DFT results

[r²SCAN] B2 BeTi: cell parameter a = 2.927 Å [measured: a = 2.94 Å (B2, CsCl type, metastable phase, approximate stoichiometry)]
[r²SCAN] BaAgF₅ [P-1] (remark: doubtful): direction-averaged hole mass m_h (harmonic mean) = 6.998 m₀
[HSE] W₅Mo₃ [Pmm2], V_W⁰ center (site 1 of 5), 32-atom cell: N(E) within ~0.4 eV of E_F = 0.392 states/eV per atom
[HSE12s] (110) TiIrPdCu surface [F-43m], 10.7 Å film: computed electronic band gap = 0.00 eV
[GGA-PBEsol] (100) SrNi₂Ga₂ surface [P4/nmm], 8.4 Å film: γ_surf = 1.12 J m⁻²
[r2SCAN+rVV10] Y₆CoCu₅ [C2/m], Au_Cu center (site 2 of 3), 1 in 10: substitution energy = -1.30 eV
[r²SCAN] HfNi₇As₂ [I4/mmm], V_Ni⁰ center (4-fold site), 50-atom cell, from the pure elements: energy of formation = 0.01 eV
[r²SCAN] VSn [I4/mmm]: cell parameter a = 3.196 Å, c = 14.92 Å, density ρ = 7.396 g/cc, avg. NN distance r_NN = 2.688 Å, shortest nearest-neighbor distance = 2.538 Å
[GGA-PBEsol] Mg3Sc3Pd2Au [P-62m], (10-10) surface, 12.4 Å film: γ_surf = 1.27 J m⁻²
[MS1] La₂Pd₃Ga₄Sn [P-4m2], Hᵢ⁰ center, 30-atom cell: N(E) within ~0.4 eV of E_F = 0.476 states/eV per atom
[HSE] (001) Ti₅Ir₆Zn surface [Immm], 6.2 Å film (remark: doubtful: it includes the strain energy of another functional's geometry): γ_surf = 2.78 J m⁻²
[HISS] ilmenite-type SnTiO₃: computed direct band gap = 2.654 eV